Task: estimate the LDA result for the (10-10) facet of manganese zinc telluride MnZnTe2 (P-3m1, no. 164) (film thickness 10.7 Å) (remark: doubtful: it includes the strain energy of another functional's geometry).
Answer: surface energy 0.60 J/m²

Q: What does LDA give for a (100)-oriented Ga2Al3AsSb4 surface (Imm2, no. 44) (film thickness 6.5 Å) (remark: doubtful: it includes the strain energy of another functional's geometry)?
A: The surface energy is 0.75 J/m².

Task: estimate the PET-OMAD-S (machine-learned potential) result for a (110)-oriented intermetallic LiCdPtSn surface (F-43m, no. 216) (film thickness 9.2 Å).
Answer: surface energy 0.79 J/m²

Task: estimate the r²SCAN result for the (100) facet of titanium vanadium oxide TiVO4 (P-421m, no. 113) (film thickness 4.6 Å) (remark: doubtful: it includes the strain energy of another functional's geometry).
Answer: surface energy 0.88 J/m²